First-principles data

crystal; symmetry; case; method; remark; result; experiment
Mg2Cu; Fddd, no. 70; (010) slab, d_slab = 6.7 Å; PBEsol; -; calculated band gap 0.00 eV; bulk Mg2Cu (Fddd): band gap = 0 eV (metallic, no gap)
Nb4PtRh11; I4/mmm, no. 139; -; WC; doubtful: the average over energy may be far from the value at the Fermi level itself, and can even change the other way; density of states within about 0.4 eV of the Fermi level 0.616 states/eV per atom; -
Rb9BaCu2Sb4; P1, no. 1; middle pair; HSE06; doubtful: the moment doesn't fit the electron count, so bands are partly filled on this k-mesh; "calculated widest gap near the Fermi level 0.930 eV; calculated gap between filled and empty levels 0.000 eV; net spin moment of the cell 1.004 μB; largest spin moment on one atom 0.137 μB"; -
CrPd4; I4/m, no. 87; -; HISS; not the ground state; "density of states within about 0.2 eV of the Fermi level 0.461 states/eV per atom; spin polarisation near the Fermi level 17.79 %; largest spin moment on one atom 3.651 μB"; -
monoclinic VTe2; C2/m; -; PET-OMat-S (machine-learned potential); doubtful: it includes the strain energy of another functional's geometry; energy of formation -0.33 eV/atom; -
La2IrPt3Ga4; P-4m2, no. 115; -; r2SCAN; -; density of states within about 0.4 eV of the Fermi level 0.536 states/eV per atom; -
HfTi2SiO8; Imm2, no. 44; -; HSE06; -; volume 10.2 Å³/atom; -
ZnInAl10; C2/m, no. 12; -; vdW-DF-cx; -; density of states within about 0.4 eV of the Fermi level 0.347 states/eV per atom; -